According to r2SCAN meta-GGA, Ac3Al4LaO12 in R-3m has an electron occupation of the 5d subshell per lanthanum atom of 1.1, a mean energy of the filled lanthanum 5d states measured from the valence band edge of -2.47 eV, an electron occupation of the 4f subshell per lanthanum atom of 0.2, a mean energy of the filled lanthanum 4f states measured from the valence band edge of -1.52 eV, an electron occupation of the 3p subshell per aluminum atom of 0.6 and a mean energy of the filled aluminum 3p states measured from the valence band edge of -3.82 eV.

At the r2SCAN meta-GGA level, O6Ra2SbYb in Fm-3m shows an electron occupation of the 5d subshell per ytterbium atom of 1.4, a mean energy of the filled ytterbium 5d states measured from the valence band edge of -3.06 eV, an electron occupation of the 4f subshell per ytterbium atom of 13, a mean energy of the filled ytterbium 4f states measured from the valence band edge of -1.37 eV, an electron occupation of the 5s subshell per antimony atom of 0.7 and a mean energy of the filled antimony 5s states measured from the valence band edge of -7.61 eV.

According to r2SCAN meta-GGA, BRu2SrZn2 in P4/mmm has an electron occupation of the 4d subshell per ruthenium atom of 7.7, a barycentre of the filled part of the Ru 4d band referenced to the Fermi energy of -2.06 eV, an electron occupation of the 3d subshell per zinc atom of 10, a barycentre of the filled part of the Zn 3d band referenced to the Fermi energy of -6.90 eV, an electron occupation of the 2p subshell per boron atom of 2.5 and a barycentre of the filled part of the B 2p band referenced to the Fermi energy of -3.07 eV.

According to r2SCAN meta-GGA, BeO in I4/m has an electron occupation of the 2p subshell per oxygen atom of 5.0 and a mean energy of the filled oxygen 2p states measured from the valence band edge of -2.45 eV.

According to r2SCAN meta-GGA, Zr2RhAs in Amm2 has an electron occupation of the 4p subshell per arsenic atom of 3.8 and a barycentre of the filled part of the As 4p band referenced to the Fermi energy of -4.34 eV.

According to r2SCAN+rVV10, C6H2CdN2O4 in P21/c has an electron occupation of the 2p subshell per nitrogen atom of 3.6, a mean energy of the filled nitrogen 2p states measured from the valence band edge of -4.08 eV, an electron occupation of the 1s subshell per hydrogen atom of 0.7 and a mean energy of the filled hydrogen 1s states measured from the valence band edge of -5.96 eV.

According to r2SCAN meta-GGA, CInIrLa2 in P4/mmm has an electron occupation of the 5s subshell per indium atom of 1.2, a barycentre of the filled part of the In 5s band referenced to the Fermi energy of -5.64 eV, an electron occupation of the 5p subshell per indium atom of 1.9, a barycentre of the filled part of the In 5p band referenced to the Fermi energy of -1.65 eV, an electron occupation of the 2p subshell per carbon atom of 3.2 and a barycentre of the filled part of the C 2p band referenced to the Fermi energy of -3.68 eV.

At the r2SCAN+rVV10 level, Cs2RbBi2Br9 in P321 shows an electron occupation of the 6p subshell per bismuth atom of 2.1, an electron occupation of the 4p subshell per bromine atom of 5.5 and a mean energy of the filled bromine 4p states measured from the valence band edge of -1.56 eV.

According to r2SCAN+rVV10, Cl4GdH2Sc in P-6m2 has an electron occupation of the 3p subshell per chlorine atom of 5.4 and a mean energy of the filled chlorine 3p states measured from the valence band edge of -2.61 eV.

According to r2SCAN meta-GGA, Sn2Sr3 in P4/mbm has an electron occupation of the 5s subshell per tin atom of 1.7, a barycentre of the filled part of the Sn 5s band referenced to the Fermi energy of -6.77 eV, an electron occupation of the 5p subshell per tin atom of 3.8 and a barycentre of the filled part of the Sn 5p band referenced to the Fermi energy of -1.35 eV.

According to r2SCAN meta-GGA, Hf4In3N3Ti2 in C2/c has an electron occupation of the 5p subshell per indium atom of 2.2, a barycentre of the filled part of the In 5p band referenced to the Fermi energy of -3.25 eV, an electron occupation of the 2p subshell per nitrogen atom of 4.0 and a barycentre of the filled part of the N 2p band referenced to the Fermi energy of -5.85 eV.

At the r2SCAN meta-GGA level, Mg2CuAl in P4mm shows an electron occupation of the 3d subshell per copper atom of 9.8, a barycentre of the filled part of the Cu 3d band referenced to the Fermi energy of -3.88 eV, an electron occupation of the 3p subshell per aluminum atom of 2.9 and a barycentre of the filled part of the Al 3p band referenced to the Fermi energy of -3.71 eV.

According to r2SCAN meta-GGA, Zr4CuSb7 in P4bm has an electron occupation of the 4d subshell per zirconium atom of 3.2, a barycentre of the filled part of the Zr 4d band referenced to the Fermi energy of -2.20 eV, an electron occupation of the 3d subshell per copper atom of 9.7, a barycentre of the filled part of the Cu 3d band referenced to the Fermi energy of -3.41 eV, an electron occupation of the 5s subshell per antimony atom of 1.6 and a barycentre of the filled part of the Sb 5s band referenced to the Fermi energy of -9.53 eV.

According to r2SCAN meta-GGA, AgLa2RhZn4 in Amm2 has an electron occupation of the 4d subshell per silver atom of 9.7, a barycentre of the filled part of the Ag 4d band referenced to the Fermi energy of -5.64 eV, an electron occupation of the 3d subshell per zinc atom of 10 and a barycentre of the filled part of the Zn 3d band referenced to the Fermi energy of -7.29 eV.

At the r2SCAN+rVV10 level, Ca8Cu2Ni in C2/m shows an electron occupation of the 3d subshell per nickel atom of 9.2, a barycentre of the filled part of the Ni 3d band referenced to the Fermi energy of -1.67 eV, an electron occupation of the 3d subshell per copper atom of 9.9 and a barycentre of the filled part of the Cu 3d band referenced to the Fermi energy of -3.03 eV.

According to r2SCAN+U, ClKMoO5P in P4/nmm has an electron occupation of the 3p subshell per potassium atom of 6.0, a mean energy of the filled potassium 3p states measured from the valence band edge of -12.07 eV, an electron occupation of the 4d subshell per molybdenum atom of 3.5, a mean energy of the filled molybdenum 4d states measured from the valence band edge of -4.59 eV, an electron occupation of the 3p subshell per phosphorus atom of 1.0 and a mean energy of the filled phosphorus 3p states measured from the valence band edge of -6.26 eV.

According to r2SCAN meta-GGA, AsAuSi in C2 has an electron occupation of the 5d subshell per gold atom of 9.5, a mean energy of the filled gold 5d states measured from the valence band edge of -5.01 eV, an electron occupation of the 3p subshell per silicon atom of 2.8, a mean energy of the filled silicon 3p states measured from the valence band edge of -3.55 eV, an electron occupation of the 4s subshell per arsenic atom of 1.7 and a mean energy of the filled arsenic 4s states measured from the valence band edge of -11.23 eV.

According to r2SCAN+rVV10, AlCl8CsPb2 in P-1 has an electron occupation of the 5p subshell per cesium atom of 6.0, a mean energy of the filled cesium 5p states measured from the valence band edge of -6.20 eV, an electron occupation of the 6s subshell per lead atom of 2.0, a mean energy of the filled lead 6s states measured from the valence band edge of -5.85 eV, an electron occupation of the 6p subshell per lead atom of 1.2 and an electron occupation of the 3p subshell per aluminum atom of 1.6.

At the r2SCAN meta-GGA level, Ag2O5S in C2/m shows an electron occupation of the 4d subshell per silver atom of 9.5, a mean energy of the filled silver 4d states measured from the valence band edge of -3.13 eV, an electron occupation of the 3p subshell per sulfur atom of 1.2, a mean energy of the filled sulfur 3p states measured from the valence band edge of -7.31 eV, an electron occupation of the 2p subshell per oxygen atom of 4.9 and a mean energy of the filled oxygen 2p states measured from the valence band edge of -4.08 eV.

At the r2SCAN meta-GGA level, F6IrSr in R-3 shows an electron occupation of the 5d subshell per iridium atom of 6.4, a mean energy of the filled iridium 5d states measured from the valence band edge of -3.28 eV, an electron occupation of the 2p subshell per fluorine atom of 5.6 and a mean energy of the filled fluorine 2p states measured from the valence band edge of -4.55 eV.

At the r2SCAN+U level, Br6SrTlU in P-31c shows an electron occupation of the 4p subshell per bromine atom of 5.5 and a mean energy of the filled bromine 4p states measured from the valence band edge of -3.28 eV.

At the r2SCAN meta-GGA level, AtGd3S8Si2 in C2/c shows an electron occupation of the 6p subshell per astatine atom of 5.2 and a mean energy of the filled astatine 6p states measured from the valence band edge of -1.00 eV.

At the r2SCAN meta-GGA level, AgFO2 in C222_1 shows an electron occupation of the 4d subshell per silver atom of 9.7, a mean energy of the filled silver 4d states measured from the valence band edge of -1.59 eV, an electron occupation of the 2p subshell per oxygen atom of 3.9, a mean energy of the filled oxygen 2p states measured from the valence band edge of -5.80 eV, an electron occupation of the 2p subshell per fluorine atom of 5.7 and a mean energy of the filled fluorine 2p states measured from the valence band edge of -3.00 eV.

At the r2SCAN meta-GGA level, La2O4Pt in I4/mmm shows an electron occupation of the 5d subshell per lanthanum atom of 1.2, a barycentre of the filled part of the La 5d band referenced to the Fermi energy of -3.09 eV, an electron occupation of the 4f subshell per lanthanum atom of 0.2, a barycentre of the filled part of the La 4f band referenced to the Fermi energy of -2.15 eV, an electron occupation of the 5d subshell per platinum atom of 8.3 and a barycentre of the filled part of the Pt 5d band referenced to the Fermi energy of -2.89 eV.